Computed values

reaction Cu(Cp)* → Cu* + (Cp)* on Al/Cu-terminated θ-CuAl2(101); optB88-vdW//rev-vdW-DF2 (remark: this method puts whole depositions too far uphill); reaction energy (each species adsorbed separately) 0.07 eV
the reaction TaH3Cp2* → TaH3(Cp)* + (Cp)* on N-terminated ε-TaN(10-11); rev-vdW-DF2 (remark: this method puts whole depositions too far uphill; an adsorbate's ring lies on the surface, and has nearly left its metal); reaction energy (each species adsorbed separately) -2.09 eV
bare InP(110), etch step *PH2 + *PH → *P + PH3(g) (PH3 forming from PH2 and a neighbouring PH; once the site has reacted with 3 HCl), 1.47 nm² cell; HSE06-D3(BJ)//r²SCAN+rVV10 (remark: not checked against measurements; other bonds change too; the initial surface may have a lower form; the reference surface relaxed to a lower form); reaction energy (to the separated products, at the best site found) 1.13 eV
the reaction Al(C2H5)I* → AlI* + C2H5* on Al-terminated D023-ZrAl3(110); r²SCAN+rVV10//rev-vdW-DF2 (remark: this method puts whole depositions too far uphill); reaction energy (each species adsorbed separately) 0.40 eV
Si(110), with one H on each top Si atom, etch step (*Si)SiF3 → *SiF + SiF2(g) (SiF2 leaving; once the site has reacted with 2 HF), 1.25 nm² cell; HSE06-D3(BJ)//r²SCAN+rVV10 (remark: r2SCAN+rVV10 missed its lab check on desorption; may include the relief of strain in an etched pit); reaction energy (to the separated products) 1.10 eV; desorption energy of the gaseous product 0.35 eV
Si0.5Ge0.5(100)-(2×1), with one H on each dimer atom, etch step F2(g) → F (on a further Si) + F (on its neighbour Si), with the surface's Si-Si and Ge-Si parted (the first reaction of F2 near the Ge-Si back bond of (*Si)2(*SiH)GeH), near the site: one Si atom starts bonded to Si at 2.36, Si at 2.36, Si at 2.39, Ge at 2.41 Å, 1.22 nm² cell; RPBE//r²SCAN+rVV10 (remark: not checked against measurements; one random arrangement of the alloy); reaction energy (from the separated reactants to the product) -4.55 eV
SiH3Cl* dissociation to SiH2Cl* + H* on the Ni/Si termination of NiSi(111), Cp-precovered at 1.9 nm⁻², lateral cell area: 1.54 nm²; optB88-vdW//rev-vdW-DF2 (remark: not checked against measurements; an adsorbed state may be short-lived); reaction energy (each species adsorbed separately) -1.39 eV
CH3OH(a) → CH3O(a) + H(a) on the Ir(100) facet; optB88-vdW//rev-vdW-DF2 (remark: not checked against measurements); reaction energy (each species adsorbed separately) -0.45 eV
the reaction Mo(OH)Cl4* + H* → MoCl4* + H2O* on Mo/Si-terminated tetragonal MoSi2(110); r²SCAN+rVV10//rev-vdW-DF2 (remark: this method puts whole depositions too far uphill); reaction energy (each species adsorbed separately) -0.10 eV
the reaction CH3CH2CH2CH* → CH3CH2CH2C* + H* on Rh(100); rev-vdW-DF2 (remark: not checked against measurements); reaction energy (each species adsorbed separately) -0.81 eV
surface reaction SiBr2CH3* → CH3* + SiBr2* on the Si termination of HfSi(210) indexed with b < c < a; optB88-vdW//rev-vdW-DF2 (remark: not checked against measurements); reaction energy (each species adsorbed separately) 0.86 eV
splitting of surface-bound C2H6 into 2 surface-bound CH3 fragments on aluminum-terminated NiAl(100); RPBE//rev-vdW-DF2 (remark: not checked against measurements); reaction energy (each species adsorbed separately) -0.79 eV
vitreous HfSiO4, reaction Hf-O + CH3OH → Hf-OCH3 + H-O of one molecule with one Hf-O bond, reaction at one typical 2.11 Å bond, where the attacked Hf has 6 O ligands and the departing O binds 1 Si and 2 Hf at 92° and 135° to that bond; PBE0-D3(BJ) on r²SCAN+rVV10 geometries (remark: the same calculation in r2SCAN+rVV10 missed its lab check on reaction energies; a learned potential made the glass; other bonds change too; the search is unsure in glasses with a metal; the attacked bond doesn't fully break); reaction energy (from the free gas and the empty glass, negative if favourable) 1.48 eV
Si3H8_ads + Br_ads → SiH3SiH2SiH2_ads + HBr_ads on the ScSi(010) surface (axes c < a < b) terminated by both Sc and Si; r²SCAN+rVV10//rev-vdW-DF2 (remark: not checked against measurements; an adsorbate has partly split); reaction energy (each species adsorbed separately) 2.53 eV
amorphous form of AlOF, ligand transfer F* + AlH(CH3)2 → H* + AlF(CH3)2, which hands H to a top Al atom (originally bonded to 4 F and 2 O), A = 1.39 nm² per surface cell; r²SCAN+rVV10 (remark: not checked against measurements; one site of one small amorphous model; the ligand ends on another atom; the starting site has a lower form); reaction energy (from the separated reactants to the separated products) 0.17 eV; desorption energy of the gaseous product 1.83 eV
NH* + O* → OH* + N* on the aluminum-terminated (10-11) surface of Ni2Al3; optB88-vdW//rev-vdW-DF2 (remark: not checked against measurements); reaction energy (each species adsorbed separately) 0.35 eV